Calculated properties

Q: What does r²SCAN+rVV10 give for Mg2SeS (R-3m) (temperature: 300)?
A: The lattice thermal conductivity along c at 300 K by the Boltzmann equation in r2SCAN is 5.95 W/(m K).

Q: What does r2SCAN give for Ag2MgGeTe4 (I-42m) (temperature: 300)?
A: The lattice thermal conductivity along c at 300 K by the Boltzmann equation in r2SCAN is 0.88 W/(m K).

Q: What does r²SCAN+rVV10 give for Si2Te3 (C2) (temperature: 300)?
A: The lattice thermal conductivity along c at 300 K by the Boltzmann equation in r2SCAN is 0.59 W/(m K).

Q: What does r2SCAN give for LiSr2AgB2S6 (P21/c) (temperature: 300)?
A: The lattice thermal conductivity along c at 300 K by the Boltzmann equation in r2SCAN is 0.42 W/(m K).

Q: What does r2SCAN give for Al2SnO5 (C2/c) (temperature: 300, grain: 20)?
A: The lattice thermal conductivity along c at 300 K by the Boltzmann equation in r2SCAN is 13.74 W/(m K).

Task: estimate the r2SCAN result for PbDyBi3Si3O13 (P3) (temperature: 300).
Answer: lattice thermal conductivity along c at 300 K by the Boltzmann equation in r2SCAN 0.71 W/(m K)

Q: What does r2SCAN give for CuBe6AlSe8 (P-42m) (temperature: 300)?
A: The lattice thermal conductivity along c at 300 K by the Boltzmann equation in r2SCAN is 17.12 W/(m K) and the rise in the lattice thermal conductivity in r2SCAN at 300 K with one isotope of each element is 11.2 %.

As measured, BeO (wurtzite, P63mc) has a thermal conductivity of 250 W/(m K) (ceramic).
Task: estimate the r2SCAN result for BeO (F-43m) (temperature: 300, grain: 2).
Answer: lattice thermal conductivity along c at 300 K by the Boltzmann equation in r2SCAN 459.05 W/(m K)